We ran r2SCAN+rVV10 on LiMn3S4F2 (P-3m1) and found that its mean Bader atomic volume of lithium is 3.5 Å^3, its mean Bader atomic volume of manganese is 10.0 Å^3, its mean Bader atomic volume of sulfur is 24.1 Å^3 and its mean Bader atomic volume of fluorine is 14.1 Å^3. We ran DFT (r2SCAN) on Na₂Al₂O₇B₂ (P3̄1c) and found that its mean Bader atomic volume of sodium is 9.1 Å^3, its mean Bader atomic volume of aluminum is 3.5 Å^3, its mean Bader atomic volume of boron is 1.6 Å^3 and its mean Bader atomic volume of oxygen is 17.8 Å^3. When VTe₄I (P1̄) is calculated with r2SCAN+rVV10, the mean Bader atomic volume of vanadium is 10.6 Å^3, the mean Bader atomic volume of tellurium is 34.0 Å^3 and the mean Bader atomic volume of iodine is 42.3 Å^3. When CdMnCl6 (R-3m) is calculated with r2SCAN+U+rVV10, the mean Bader atomic volume of cadmium is 16.8 Å^3, the mean Bader atomic volume of manganese is 8.4 Å^3 and the mean Bader atomic volume of chlorine is 30.2 Å^3. When Zn₆Ag₂Cu (Cmmm) is calculated with DFT (r2SCAN), the mean Bader atomic volume of copper is 14.0 Å^3, the mean Bader atomic volume of silver is 18.0 Å^3 and the mean Bader atomic volume of zinc is 14.1 Å^3. We ran DFT (r2SCAN) on wurtzite GaP (P6₃mc) and found that its mean Bader atomic volume of gallium is 14.7 Å^3 and its mean Bader atomic volume of phosphorus is 25.8 Å^3. We ran r2SCAN+rVV10 on C8H8HoNO9 (P-1) and found that its mean Bader atomic volume of nitrogen is 14.1 Å^3, its mean Bader atomic volume of hydrogen is 3.4 Å^3, its mean Bader atomic volume of holmium is 12.4 Å^3, its mean Bader atomic volume of carbon is 8.1 Å^3 and its mean Bader atomic volume of oxygen is 15.6 Å^3. When CdHo₂Ge₂ (P4/mbm) is calculated with DFT (r2SCAN), the mean Bader atomic volume of holmium is 17.4 Å^3, the mean Bader atomic volume of cadmium is 24.9 Å^3 and the mean Bader atomic volume of germanium is 24.7 Å^3. We ran DFT (r2SCAN) on Y6Pt2N (P21/c) and found that its mean Bader atomic volume of yttrium is 18.9 Å^3, its mean Bader atomic volume of platinum is 41.3 Å^3 and its mean Bader atomic volume of nitrogen is 16.3 Å^3. We ran DFT (r2SCAN) on Mn₂Cu₃Sr₄O₄S₄ (Ibam) and found that its mean Bader atomic volume of strontium is 16.3 Å^3, its mean Bader atomic volume of copper is 13.0 Å^3, its mean Bader atomic volume of manganese is 9.7 Å^3, its mean Bader atomic volume of oxygen is 12.9 Å^3 and its mean Bader atomic volume of sulfur is 24.8 Å^3. When AuPt₆Ni (P4/mmm) is calculated with DFT (r2SCAN), the mean Bader atomic volume of nickel is 9.8 Å^3, the mean Bader atomic volume of platinum is 15.9 Å^3 and the mean Bader atomic volume of gold is 15.5 Å^3. We ran DFT (r2SCAN) on Al₃ZnLa₄ (P4/mmm) and found that its mean Bader atomic volume of lanthanum is 25.5 Å^3, its mean Bader atomic volume of zinc is 27.0 Å^3 and its mean Bader atomic volume of aluminum is 30.2 Å^3. We ran DFT (r2SCAN) on AlGaZn₂Zr₂ (P6̄m2) and found that its mean Bader atomic volume of zirconium is 15.9 Å^3, its mean Bader atomic volume of zinc is 19.1 Å^3, its mean Bader atomic volume of gallium is 19.2 Å^3 and its mean Bader atomic volume of aluminum is 14.4 Å^3. We ran DFT (r2SCAN) on Ga₂ZnHf₆ (P6̄2m) and found that its mean Bader atomic volume of hafnium is 18.4 Å^3, its mean Bader atomic volume of zinc is 20.6 Å^3 and its mean Bader atomic volume of gallium is 22.9 Å^3. When antifluorite Be₂C is calculated with DFT (r2SCAN), the mean Bader atomic volume of beryllium is 1.5 Å^3 and the mean Bader atomic volume of carbon is 17.1 Å^3. We ran r2SCAN+rVV10 on C₆H₁₈I₄N₂Pb (P2₁/c) and found that its mean Bader atomic volume of nitrogen is 13.2 Å^3, its mean Bader atomic volume of hydrogen is 5.7 Å^3, its mean Bader atomic volume of lead is 26.6 Å^3, its mean Bader atomic volume of carbon is 8.2 Å^3 and its mean Bader atomic volume of iodine is 52.9 Å^3. When SnGaSrH (P3m1) is calculated with DFT (r2SCAN), the mean Bader atomic volume of strontium is 20.3 Å^3, the mean Bader atomic volume of gallium is 21.1 Å^3, the mean Bader atomic volume of tin is 37.3 Å^3 and the mean Bader atomic volume of hydrogen is 9.7 Å^3. When HgCuBa₂TlO₅ (I4mm) is calculated with r2SCAN+U, the mean Bader atomic volume of thallium is 25.1 Å^3, the mean Bader atomic volume of barium is 22.9 Å^3, the mean Bader atomic volume of copper is 9.5 Å^3, the mean Bader atomic volume of mercury is 27.3 Å^3 and the mean Bader atomic volume of oxygen is 13.6 Å^3. When CuNi₆Cr (P4/mmm) is calculated with DFT (r2SCAN), the mean Bader atomic volume of chromium is 9.6 Å^3, the mean Bader atomic volume of nickel is 11.1 Å^3 and the mean Bader atomic volume of copper is 10.6 Å^3. We ran DFT (r2SCAN) on Al₃Ir₂Rh (P4/mmm) and found that its mean Bader atomic volume of rhodium is 20.9 Å^3, its mean Bader atomic volume of iridium is 23.0 Å^3 and its mean Bader atomic volume of aluminum is 4.4 Å^3. We ran r2SCAN+U+rVV10 on Mn₂TlKBr₆ (C2/c) and found that its mean Bader atomic volume of potassium is 21.5 Å^3, its mean Bader atomic volume of thallium is 30.9 Å^3, its mean Bader atomic volume of manganese is 15.4 Å^3 and its mean Bader atomic volume of bromine is 40.7 Å^3. We ran DFT (r2SCAN) on LaBa₂TeO₆ (I4/m) and found that its mean Bader atomic volume of barium is 24.3 Å^3, its mean Bader atomic volume of lanthanum is 17.7 Å^3, its mean Bader atomic volume of tellurium is 11.2 Å^3 and its mean Bader atomic volume of oxygen is 14.9 Å^3. We ran r2SCAN+rVV10 on MgInSn2Se5 (Cmc21) and found that its mean Bader atomic volume of magnesium is 6.4 Å^3, its mean Bader atomic volume of indium is 19.4 Å^3, its mean Bader atomic volume of tin is 24.9 Å^3 and its mean Bader atomic volume of selenium is 32.6 Å^3. We ran DFT (r2SCAN) on Cu₆Pd₁₂Fe (R3̄) and found that its mean Bader atomic volume of iron is 10.5 Å^3, its mean Bader atomic volume of palladium is 15.3 Å^3 and its mean Bader atomic volume of copper is 11.4 Å^3. When Ir₅Sc₃Si₂ (P4/mbm) is calculated with DFT (r2SCAN), the mean Bader atomic volume of scandium is 9.9 Å^3, the mean Bader atomic volume of iridium is 22.2 Å^3 and the mean Bader atomic volume of silicon is 8.2 Å^3. We ran DFT (r2SCAN) on SnCu₂Zr₂SiAs₂ (P4̄m2) and found that its mean Bader atomic volume of zirconium is 14.5 Å^3, its mean Bader atomic volume of copper is 12.5 Å^3, its mean Bader atomic volume of tin is 21.9 Å^3, its mean Bader atomic volume of silicon is 19.8 Å^3 and its mean Bader atomic volume of arsenic is 21.2 Å^3. When Mo5Cr (Cmmm) is calculated with DFT (r2SCAN), the mean Bader atomic volume of molybdenum is 15.7 Å^3 and the mean Bader atomic volume of chromium is 12.0 Å^3. When InBrCl4 (C2/c) is calculated with r2SCAN+rVV10, the mean Bader atomic volume of indium is 13.6 Å^3, the mean Bader atomic volume of bromine is 34.2 Å^3 and the mean Bader atomic volume of chlorine is 30.1 Å^3. We ran DFT (r2SCAN) on IrNi₂CoLa₈ (P2/m) and found that its mean Bader atomic volume of lanthanum is 30.4 Å^3, its mean Bader atomic volume of cobalt is 28.0 Å^3, its mean Bader atomic volume of nickel is 31.0 Å^3 and its mean Bader atomic volume of iridium is 37.9 Å^3. When UCuFrS₃ (Cmcm) is calculated with r2SCAN+rVV10, the mean Bader atomic volume of francium is 40.2 Å^3, the mean Bader atomic volume of copper is 13.5 Å^3, the mean Bader atomic volume of uranium is 19.4 Å^3 and the mean Bader atomic volume of sulfur is 29.2 Å^3. We ran DFT (r2SCAN) on Mn₂Hf (R3̄m) and found that its mean Bader atomic volume of hafnium is 15.5 Å^3 and its mean Bader atomic volume of manganese is 15.6 Å^3. When AlGa₃Pd₄La₂ (P4̄m2) is calculated with DFT (r2SCAN), the mean Bader atomic volume of lanthanum is 22.1 Å^3, the mean Bader atomic volume of palladium is 23.3 Å^3, the mean Bader atomic volume of gallium is 16.1 Å^3 and the mean Bader atomic volume of aluminum is 10.5 Å^3.